Computed values

Calculations on PbSnZnBeP4 in I-4 (lattice parameters set to BeZnSnPbAs4 values) with HSE06 yield a computed E_g^dir of 0.793 eV.